Calculated properties

| formula | symmetry | theory | remark | energy of mixing ΔE<sub>mix</sub> (reference states: Ba<sub>2</sub>PdO<sub>3</sub> and Ca<sub>2</sub>PdO<sub>3</sub>, both in space group Immm) [meV/atom] |
|---|---|---|---|---|
| BaCa<sub>3</sub>Pd<sub>2</sub>O<sub>6</sub> | C2, #5 | MACE-MPA-0 (machine-learned potential) | doubtful: the cell and its end members may not have kept one structure | 43.66 |